Calculated properties

Task: estimate the DFT-r2SCAN result for HgBr2 [No. 62].
Answer: clamped-ion permittivity ε_∞ computed with the r2SCAN functional 4.28

Q: What does DFT-r2SCAN give for wolframite-type GaTaO4 [P2/c]?
A: The clamped-ion permittivity ε_∞ computed with the r2SCAN functional is 4.63.

Q: What does DFT-r2SCAN give for CaBe2TeO6 [No. 148]?
A: The clamped-ion permittivity ε_∞ computed with the r2SCAN functional is 3.19.

Q: What does DFT-r2SCAN give for Mg2NiH4 [C2/c]?
A: The clamped-ion permittivity ε_∞ computed with the r2SCAN functional is 6.69.

Q: What does DFT-r2SCAN give for KSiBO4 [No. 8]?
A: The clamped-ion permittivity ε_∞ computed with the r2SCAN functional is 2.52.

Q: What does DFT-r2SCAN give for La4O4Se3 [Amm2]?
A: The clamped-ion permittivity ε_∞ computed with the r2SCAN functional is 7.14.

Q: What does DFT-r2SCAN give for chalcopyrite CuGaS2?
A: The clamped-ion permittivity ε_∞ computed with the r2SCAN functional is 7.43.
Experimentally, it has an electronic permittivity of 6.15 (298 K).

Q: What does DFT-r2SCAN give for Ba2AgO2Cl [No. 187]?
A: The clamped-ion permittivity ε_∞ computed with the r2SCAN functional is 3.51.